formula & symmetry & case & functional & remark & result \\
\hline
(010) CoCu$_{3}$ surface & #12 & 3.7 Å thin film & MACE-MPA-0 (machine-learned potential) & - & surface energy γ 1.70 J m⁻² \\
BaSrZrS$_{2}$Te$_{2}$ & #63 & - & N12 & doubtful: the cell and its end members may not have kept one structure & alloy formation enthalpy from the I4/mmm parent compounds Ba$_{2}$ZrS$_{2}$Te$_{2}$ and Sr$_{2}$ZrS$_{2}$Te$_{2}$ 3.748 meV per atom \\
RuNi$_{5}$Cu$_{2}$ & #71 & - & DFT-r2SCAN & - & net spin moment 0.59 μB/atom \\
LaCoNi & #187 & neutral Co-on-La antisite defect (CoLa), 24-atom supercell, referenced to the pure elements & DFT-HSE06 & doubtful: it includes the strain energy of another functional's geometry & ΔE$_{f}$ -4.13 eV \\
SrAu$_{3}$Sn$_{2}$ & #12 & - & DFT-PBEsol & without LO-TO splitting & ω$_{max}$(Γ) 166 1/cm \\
LiAlSi2O6 & C2/c & (001) surface, 9.8 Å film & DFT-r2SCAN & - & CBM depth below vacuum 2.61 eV \\
Sr$_{2}$Rh$_{4}$ZnSn$_{3}$ & #115 & - & DFT-PBEsol & - & near-Fermi-level density of states (DOS, window half-width ≈ 0.4 eV) 0.467 states/eV per atom \\
(11$\bar{2}$0) TiAuAl surface & #187 & 6.5 Å thin film & DFT-HSE06 & doubtful: it includes the strain energy of another functional's geometry & surface energy γ 1.79 J m⁻² \\
(10$\bar{1}$0) Ga$_{6}$P$_{5}$As surface & #157 & 17.4 Å thin film & DFT-HSE06 & - & surface energy γ 0.75 J m⁻² \\
(11$\bar{2}$0) SnGe$_{3}$Se$_{3}$Te surface & #160 & 8.1 Å thin film & DFT-HSE06 & - & computed minimum vertical band gap 1.395 eV \\
MgZnTe2 & Pna21 & (010) surface, 17.7 Å film & PBEsol+D3(BJ) & - & surface energy γ 0.56 J m⁻² \\
FeCo$_{4}$Pd$_{3}$B$_{8}$ & #1 & - & PET-OMat-S (machine-learned potential) & - & v$_{t}$ (polycrystal) 3.343 km s⁻¹; Debye temperature derived from elastic moduli 541.2 K \\